Calculated properties

Crystal & Case & Theory & Remark & Result \\
\hline
t-HfO$_2$ (001) slab in vacuum (P42/nmc, 6 cation layers) & indexing cell: 3.6 × 3.6 × 5.2 Å, adsorbates: none & one-shot HSE06 on r2SCAN+rVV10 orbitals and geometries & not checked against measurements & surface energy σ (mean of both faces) 1.33 J m-2; energy with respect to the bulk monoclinic (P21/c) phase 507.9 meV per cation; E(parent bulk) − E(monoclinic P21/c bulk) 155.5 meV per cation \\
antipolar Pbca ZrO$_2$ (210) slab in vacuum (3 cation layers) & indexing cell: 10.1 × 5.3 × 5.1 Å, adsorbates: none & r2SCAN+rVV10 & not checked against measurements; it may have no barrier to the lower form; only metastable & surface energy σ (mean of both faces) 2.05 J m-2; energy with respect to the bulk monoclinic (P21/c) phase 1598.2 meV per cation; energy relative to the most stable structure found for this film 24 meV per cation; absolute vacuum-level difference between the two surfaces 0.26 eV \\